Compound, Case, Functional, Remark, IIR per cell (E ⊥ surface) [km/mol]
α-cristobalite SiO2(101) slab bearing 4.9 single silanols (≡Si-OH) per square nanometer of surface, "band of the bend of SH bonded to Hf (one mode per cell) at the reacting site after the step O-HfI3* + H2S → O-HfI2(SH)* + HI (earlier: HfI4 binds at O-H and loses I as HI), 1.6 nm² per periodic cell", r²SCAN+rVV10, not checked against measurements; the product may have lower forms, 0.9
β-phase Si3N4 (0001) surface with areal densities of 6.0 NH2/nm² and 6.0 NH/nm², "band of the twist of NH2 bonded to two Si (mixed with the Mo-N stretch of N bonded to Mo and Si; Si-N stretch of N bonded to Mo and Si; one mode per cell) at the reacting site after the step N-MoF5* + N2H4 → N-MoF4(NHNH2)* + HF (earlier: MoF6 binds at N-H and loses F as HF; one surface proton had also moved), 1.5 nm² per periodic cell", DFT-PBEsol, not checked against measurements; the product may have lower forms, 27
otherwise H-terminated Si(111), "band of the Si-Si stretch of SiH3 bonded to Si (mixed with the motion of the slab's own bonds; 2 modes per cell) at the reacting site after the step Si2H6(g) → SiH3* + SiH3* (at two neighbouring top atoms (bare Si and bare Si)), 1.2 nm² per periodic cell", rev-vdW-DF2, not checked against measurements; the product may have lower forms, 0.1
bare wurtzite ZnO(10-10), "band of the antisymmetric Zn-O stretch of O bonded to Mo and three Zn (the lower in wavenumber of 2 such; one mode per cell) at the reacting site after the step MoO2Cl2 → MoO2Cl* + Cl*, 1.3 nm² cell", DFT-PBEsol, "not checked against measurements; the product may have lower forms; less sure, as it couples to atoms that were held", 0.0
amorphous InGaZnO4 with 6.9 OH per nm², "band of the Ga-O stretch of OH bonded to Ga (the lower in wavenumber of 2 such; one mode per cell) at the reacting site after the step O-H* + O-AlMe2* → (O)2AlMe* + CH4 (earlier: AlMe3 monomer binds at O-H and loses Me as CH4), 1.2 nm² cell", r²SCAN+rVV10, "not checked against measurements; one small patch, and a learned potential made the glass; noisy force constants; the product may have lower forms", 21
bare Ir(111), "band of the antisymmetric C-H stretch of CH3 bonded to N (the highest in wavenumber of 3 such; 2 modes per cell) at the reacting site after the step Ti(NMe2)4 → Ti(NMe2)3* + NMe2*, 1.0 nm² cell", r²SCAN+rVV10, not checked against measurements; the product may have lower forms, 0.4